When a surface N atom (bonded to 2 Si, and to Si of the adsorbate; 1.3 Å below the adsorbate-free surface's top heavy atom) beside the adsorbed product of the step N-H* + N-SiH(NMe2)2* → (N)2SiH(NMe2)* + HNMe2 (earlier: SiH(NMe2)3 binds at N-H and loses NMe2 as HNMe2) on β-Si₃N₄(0001) (6.0 NH₂/nm², 6.0 NH/nm²) (coverage 0.67 per nm²) is calculated with HSE06 ΔSCF on r2SCAN+rVV10 geometries (remark: its lab check passed, but had no case like this; the product may have lower forms), the nitrogen 1s ionisation energy referred to the adsorbate-free surface's vacuum level after calibration against a single measured line is 400.82 eV and the N 1s CLS relative to the substrate component is 0.38 eV. We ran RPBE ΔSCF on r2SCAN+rVV10 geometries on an N atom (in C2H6N; bonded to 2 C, and to 2 Mo of the surface) of the adsorbed product of the step Ti(NMe2)4 → Ti(NMe2)3* + NMe2* on bare Mo(110) (coverage 0.89 per nm²) (remark: its lab check passed, but had no case like this; the product may have lower forms) and found that its nitrogen 1s electron binding energy below the Fermi level after calibration against a single experimental peak is 398.53 eV. When a surface N atom (bonded to 5 Ti, and to Hf of the adsorbate; 0.1 Å above the adsorbate-free surface's top heavy atom) beside intact adsorbed HfCl4 on TiN(100) (clean surface) (coverage 0.86 per nm²) is calculated with r2SCAN ΔSCF on r2SCAN+rVV10 geometries (remark: its lab check passed, but had no case like this), the nitrogen 1s electron binding energy below the Fermi level after calibration against a single experimental peak is 397.74 eV, the N 1s CLS relative to the substrate component is 0.52 eV, the N 1s initial-state shift vs. the substrate line is 0.41 eV and the final-state (screening) contribution to the N 1s binding energy shift from the substrate line is 0.11 eV. We ran HSE06 ΔSCF on r2SCAN+rVV10 geometries on an N atom (in C9H24HfN3; bonded to 2 C and Hf) of the adsorbed product of the step Hf(NEtMe)4 → Hf(NEtMe)3* + NEtMe* on clean m-HfO₂(1̄11) (coverage 0.76 per nm²) (remark: its lab check passed, but had no case like this; the product may have lower forms) and found that its nitrogen 1s ionisation energy referred to the adsorbate-free surface's vacuum level after calibration against a single measured line is 402.94 eV. We ran r2SCAN ΔSCF on r2SCAN+rVV10 geometries on an N atom (bonded to H and 2 C, and to Si of the surface) of intact adsorbed HNMe2 on bare Si(100), with buckled dimers (p(2×2)) (coverage 0.85 per nm²) and found that its nitrogen 1s ionisation energy referred to the adsorbate-free surface's vacuum level after calibration against a single measured line is 406.36 eV. When an N atom (in C2H6NSi; bonded to 2 C and Si; accepting an H bond from O) of the adsorbed product of the step O-SiH(NMe2)2* → O-SiH(NMeCH2)* + HNMe2 (earlier: SiH(NMe2)3 binds at O-H and loses NMe2 as HNMe2) on SiO₂(101) (α-cristobalite, single SiOH: 4.9 nm⁻²) (coverage 0.61 per nm²) is calculated with PBEsol ΔSCF on r2SCAN+rVV10 geometries (remark: its lab check passed, but had no case like this; the product may have lower forms), the nitrogen 1s ionisation energy referred to the adsorbate-free surface's vacuum level after calibration against a single measured line is 404.61 eV. We ran PBEsol ΔSCF on r2SCAN+rVV10 geometries on an N atom (bonded to 3 C) of gaseous 1-dimethylamino-2-propanol (Hdmap) (isolated molecule) and found that its N 1s BE (vs. E_vac, one-point calibration to experiment) is 405.12 eV and its N 1s core-level shift with respect to N bound to 3 H atoms in gaseous NH₃ is -0.40 eV. When an N atom (bonded to 2 C and As; one of 3 alike) of gaseous tris(dimethylamino)arsine (As(NMe2)3) (isolated molecule) is calculated with HSE06 ΔSCF on r2SCAN+rVV10 geometries (remark: its lab check passed, but lacked some of these elements), the N 1s BE (vs. E_vac, one-point calibration to experiment) is 403.68 eV and the N 1s core-level shift with respect to N bound to 3 H atoms in gaseous NH₃ is -1.84 eV. We ran PBEsol ΔSCF on r2SCAN+rVV10 geometries on an N atom (bonded to H, C and N; donating an H bond to O) of intact adsorbed 1,2,4-triazole on O-precovered Ru(0001) (0.25 ML, hcp sites, 2×2) (coverage 0.99 per nm²) (remark: its lab check passed, but had no case like this) and found that its nitrogen 1s electron binding energy below the Fermi level after calibration against a single experimental peak is 400.81 eV. We ran PBEsol ΔSCF on r2SCAN+rVV10 geometries on an N atom (bonded to C and Si; one of 4 alike) of gaseous tetrakis(isocyanato)silane (Si(NCO)4) (isolated molecule) and found that its N 1s BE (vs. E_vac, one-point calibration to experiment) is 406.05 eV and its N 1s core-level shift with respect to N bound to 3 H atoms in gaseous NH₃ is 0.53 eV. We ran RPBE ΔSCF on r2SCAN+rVV10 geometries on a clean β-Mo₂N(001) slab (remark: its lab check passed, but had no case like this) and found that its nitrogen 1s photoemission binding energy E_b of the bulk interior line, on a Fermi-referenced scale anchored to one measured line is 398.18 eV. When a surface N atom (bonded to H and 3 Al; donating an H bond to O; 1.7 Å below the surface's top heavy atom; one of 6 alike) of AlN(101̄0) with one OH on each surface Al atom and one H on each surface N atom is calculated with PBEsol ΔSCF on r2SCAN+rVV10 geometries (remark: its lab check passed, but had no case like this; the surface is metastable, as it has a lower form), the N 1s BE (vs. E_vac, one-point calibration to experiment) is 402.85 eV and the N 1s CLS relative to the substrate component is 0.98 eV.